DFT results

r²SCAN with HSE06 band edges gives Sn on Bi's site in Bi2PdZrO6 (C2) (in the growth that favours it most) (remark: further charges may be stable) a formation energy with Fermi level at valence band top (charge +1) of 0.43 eV.
r²SCAN + spin-orbit coupling gives orthorhombic Zr4Fe3Rh (Pmmm) a magnetic anisotropy constant of 0.068 MJ/m³ and a magnetic anisotropy energy of 0.019 meV per magnetic atom.
HSE06 + spin-orbit coupling predicts that mobile electrons in orthorhombic MnAlSi (Pnma) has a Seebeck coefficient at 300 K (doping 1e+18 per cm³) of -552 μV/K, a Seebeck coefficient at 300 K (doping 1e+19 per cm³) of -355 μV/K, a Seebeck coefficient at 300 K (doping 1e+20 per cm³) of -175 μV/K and a Seebeck coefficient at 300 K (doping 1e+21 per cm³) of -87 μV/K.
r²SCAN+rVV10 predicts that tetragonal ReNCl4 (I4) has a rms displacement at 298 K (Re, c) of 0.084 Å, a rms displacement at 298 K (Re, perpendicular to c) of 0.120 Å, a rms displacement at 298 K (N, c) of 0.088 Å, a rms displacement at 298 K (N, perpendicular to c) of 0.156 Å, a rms displacement at 298 K (Cl, c) of 0.170 Å and a rms displacement at 298 K (Cl, perpendicular to c) of 0.137 Å.
r²SCAN + spin-orbit coupling gives Fe5Ni (Cmmm) a magnetic anisotropy field of 0.17 T.
DD-RSH-CAM gives a Li substitutional on Mo in 2H-MoS2 (P63/mmc) (remark: further charges may be stable) a transition level above valence band (0/-1) of 0.15 eV, a transition level below conduction band (0/-1) of 1.20 eV, a transition level above valence band (-1/-2) of 0.91 eV and a transition level below conduction band (-1/-2) of 0.44 eV.
r²SCAN+rVV10 gives tetragonal InGaAs2 (001) [zincblende (100)] covered by cubic InP (100), fit 4 a work of separation of 2.16 J/m².
r²SCAN gives tetragonal BaPdPtAl2 (P4/nmm) a field gradient Vzz (Pt) of -11.6 ×10²¹ V/m² and a field gradient's asymmetry (Pt) of 0.00.
r²SCAN predicts that tetragonal Ba5Zn2In (I4/mcm) has a quadrupole coupling size (In) of 55.1 MHz and a highest NQR line (In) of 9.15 MHz.
r²SCAN predicts that the 197Au Mössbauer spectrum of YAuGa5 (P4/mmm) has a quadrupole splitting (Au) of 0.15 mm/s, a field gradient Vzz (Au) of 1.38 ×10²¹ V/m² and a field gradient's asymmetry (Au) of 0.00.
r²SCAN+U gives trigonal NiInGaF6 (P312) a rms displacement along one axis at 298 K (Ni) of 0.113 Å, a rms displacement along one axis at 298 K (In) of 0.176 Å, a rms displacement along one axis at 298 K (Ga) of 0.110 Å and a rms displacement along one axis at 298 K (F) of 0.138 Å.
r²SCAN + spin-orbit coupling gives Ba2MgBi2 (Cmc21) (remark: The undoped crystal's own electrons and holes change the coefficient by 10 μV/K or more up to 10¹⁸ per cm³ at 600 K and up to 10¹⁹ at 900 K, and the second set's often at heavier doping and lower temperature too. Those values hang on the gap, and on giving electrons and holes the same relaxation time. r2SCAN usually makes a gap too narrow. HSE06 gives these bands a gap of 0.47 eV) a undoped Seebeck coefficient (a, 300 K) of -43 μV/K.